First-principles data

1. ScAgSi [No. 216]: r2SCAN+rVV10 crystallographic density D_x 5.08 g cm⁻³, energy above the lowest-energy combination of other phases 214 meV per atom, atomization energy per atom 4.45 eV per atom
2. LuAg3O6 [No. 152]: r²SCAN bulk modulus 114 GPa
3. (1-10) Pb6Y2HfSn2Te13 surface [No. 2]: r2SCAN+rVV10 ionization potential 4.9 eV
4. Cs9Sc20S32 [No. 164]: r2SCAN+rVV10 average volume per atom 25 Å³ per atom
5. rocksalt CaSe: r2SCAN+rVV10 net spin moment 0.0 μ_B/atom
6. Ag11MnGeAs3Se16 [Cm]: r2SCAN+rVV10 crystallographic density D_x 5.89 g cm⁻³, energy above the lowest-energy combination of other phases 55 meV per atom, atomization energy per atom 3.10 eV per atom
7. SrZrN2 [No. 129]: r²SCAN lowest formation energy of an A_B + B_A antisite defect pair 2.47 eV
8. (0001) NaMg3Pt2Ga2 surface [No. 156]: PBEsol surface energy 0.4 J/m2